At the RPBE//rev-vdW-DF2 level, the reaction CHCHO* + O* → CHCO* + OH* on Mo(111) (remark: not checked against measurements) shows a reaction energy (each species adsorbed separately) of 0.19 eV. At the HSE06 (partly with r2SCAN force constants) + T-matrix and Boltzmann transport level, Au(Si) in 4H-SiC (4H, Si(h) site, neutral charge state, 3 unpaired electrons, directionally averaged) (remark: the same calculation in r2SCAN missed its lab check; leaves out scattering by the defect's spin or reorientation; from a small supercell, whose images affect the defect strongly) shows a lattice thermal conductivity at 300 K (1e17 defects/cm³) of 467 W/(m K), a lattice thermal conductivity at 300 K (1e18 defects/cm³) of 440 W/(m K), a lattice thermal conductivity at 300 K (1e19 defects/cm³) of 331 W/(m K) and a lattice thermal conductivity at 300 K (1e20 defects/cm³) of 142 W/(m K). At the ωB97M-V without VV10//ωB97X-D3(BJ) level, gaseous GeCl2Br (name: bromodichlorogermyl radical) (remark: not checked against measurements) shows a mean static electronic polarizability of 12.5 Å³. According to ωB97M-V//r2SCAN+rVV10, BH3 on the Si(100)-(2×1):Cl surface, one Cl on every dimer atom (molecularly adsorbed at 0.85 per nm²) (remark: not checked against measurements; at best metastable, as a reacted form is lower in r2SCAN+rVV10) has an adsorption energy (against half a free B2H6 molecule) of 0.62 eV. According to rev-vdW-DF2, HCOO on Rh(111) with 11.9 preadsorbed F atoms per nm² (1.01 nm² surface supercell) (remark: this method missed its lab check on clean surfaces) has a formation energy (against H2O(g), CH4(g) and H2(g)) of 2.25 eV and a change in adsorption energy from the clean surface (positive if weaker) of 1.12 eV. According to r2SCAN+rVV10, atomic N adsorbed on bare cubic TaN(100), distorted (surface concentration 0.65E14 cm-2) (remark: the thin slab distorts; the surface is metastable, as it has a lower form; a bond of the surface opens) has a deformation energy of the surface of 2.19 eV, an interaction energy of the deformed adsorbate and surface of -7.20 eV, a nonlocal dispersion term of the adsorption energy of -0.02 eV, a zero-point energy change on adsorption of 0.08 eV and a highest harmonic wavenumber of the adsorbate of 981 cm-1. At the transition-state theory on rev-vdW-DF2//r2SCAN+rVV10 (no better than guessing on published processes) level, the initial uptake of MoO2Cl2 after the inhibitor butanethiol (100 Pa; a layer with a one-molecule gap in each cell wherever it stays) on a-WO3 (4.1 OH/nm², model of W native oxide) vs. a-HfO2 (6.7 OH/nm²) (precursor partial pressure 10 Pa) (remark: this method missed its lab check on sticking probabilities; first steps on ideal surfaces, not a film's selectivity; one patch of a glass that a learned potential made; the limits are for a further step that takes 1 s or no time; this approach missed its lab check on selectivity; uptake on oxidised W is rough) shows a lower limit of log10 of the uptake rate on oxidised W over that on HfO2 (250 °C) of -4.0 and a upper limit of log10 of the uptake rate on oxidised W over that on HfO2 (250 °C) of -0.5. At the r2SCAN meta-GGA level, the (112) coherent twin boundary in Nb (#229) (after a lateral shift from the ideal structure, 2% in-plane biaxial compressive strain) (remark: rough) shows an expansion normal to the fault of 0.01 Å. According to ωB97M-V//ωB97X-D3(BJ), the gas-phase dissociative ionization e⁻ + ZnMe(hmds) → ZnMe + hmds⁺ (rearranged) + 2 e⁻ (hmds: bis(trimethylsilyl)amido) (remark: not checked against measurements) has a thermochemical threshold energy at 0 K of 9.64 eV. According to optB88-vdW//rev-vdW-DF2, the step from cyclo[C(C(C)(CH3))CHCC(C)CHCH]* and O* (initial state) to cyclo[C(C(C)(CH2))CHCC(C)CHCH]* and OH* (final state) on the Ru(10-11) facet (remark: the same calculation in rev-vdW-DF2 missed its lab check) has an activation barrier from the separately adsorbed reactants of 1.66 eV. According to transition-state theory on r2SCAN+rVV10, the reaction O-H* + butanal → O-(butanal·H)* on hydroxylated m-ZrO2(-111) with 4.5 bridging OH/nm² (1.33 nm² supercell, gas pressure 10 Pa) (remark: this method missed its lab check on sticking probabilities; includes a rearrangement of the surface; the product can fall back, so it assumes a further step that takes 1 s) has a log10 of the net rate per site in s⁻¹, ignoring competing reactions (150 °C) of -8.6, a log10 of the net rate per site in s⁻¹, ignoring competing reactions (250 °C) of -9.7, a log10 of the net rate per site in s⁻¹, ignoring competing reactions (350 °C) of -10.5 and a log10 of the net rate per site in s⁻¹, ignoring competing reactions (450 °C) of -11.1. According to LAK ΔSCF on r2SCAN geometries, an O atom (neighbours Ga at 1.98 Å (which has 5 O), Ga at 2.04 Å (5 O), Zn at 2.11 Å (4 O), In at 2.15 Å (5 O); 2.53 Å from the defect) at an O vacancy holding one H (charge +1; as H on metal; the missing O was bonded to 1 In, 1 Ga and 1 Zn; nearest metals Zn at 1.7 Å, In at 2.1 Å, Ga at 2.5 Å, Ga at 3.0 Å and Zn at 3.6 Å) in amorphous In-Ga-Zn oxide (In:Ga:Zn = 2:1:1) (remark: not checked against measurements; a learned potential made the glass; includes a lasting rearrangement of the glass; without the cell's charged background, about 0.2 eV higher per unit of positive charge) has a core-level O 1s binding-energy shift (relative to its element's mean in the defect-free film) of 0.38 eV. At the ωB97M-V/SMD//B3LYP-D4 level, the aqueous cleavage of the Zn-O bond of Zn(OH)(H2O)2-OSn(OH)3 (a cluster model of an oxide of In, Ga, Zn or Sn, such as IGZO or ITO) by oxalic acid (3 additional explicit water molecules, 1 M etchant, pathway in which the metal first binds the incoming group) (remark: this method missed its lab check; the vibrations don't confirm a saddle; includes the metal's uptake of water; the metal may hold too few waters; forms with a further bridge, which can be much lower, were left out) shows an electronic energy of the second transition state relative to the separated reactants (Zn-O forms) of -178.7 kJ/mol. Experiment gives Pd (fcc, Fm-3m) a vacancy formation energy of 1.85 eV. At the r2SCAN meta-GGA level, V(Pd)[0] in Pd (#225) (remark: not checked against measurements; run without spin, though r2SCAN would give the crystal moments) shows a defect formation energy of 1.20 eV. According to PBEsol on r2SCAN+rVV10 geometries, a wurtzite-phase Al0.67Sc0.33N(0001) capacitor with RuO2-terminated SrRuO3(001) top and bottom electrodes shorted together (8 cation planes thick, ordered alloy with zigzag chains of the rarer cation, cubic perovskite SrRuO3 strained to fit the film, single domain) (remark: the same calculation in HSE06 missed its lab check; the electrode is strained by up to 6.2%; an electrode reconstructed; an interface reacted; a band edge is near the Fermi level in r2SCAN+rVV10, so carriers may spill into the film) has an electron barrier (interface that the polarization points away from) of 2.29 eV, an electron barrier (interface that the polarization points toward) of 1.06 eV, a hole barrier (interface that the polarization points away from) of 0.06 eV and a hole barrier (interface that the polarization points toward) of 1.29 eV. According to HSE06-D3(BJ)//r2SCAN+rVV10, the reaction HfCl4 → HfCl3* + Cl* at a full inhibitor layer of butanethiol (bound by BuSH + OH* → C4H9S* + H2O; 3.3 per nm²) on amorphous HfO2 with 6.7×10¹⁴ OH/cm² (1.19 nm² surface unit cell) (remark: not checked against measurements; one patch of a glass that a learned potential made) has a reaction energy (from the separated reactants to the adsorbed products) of -1.03 eV.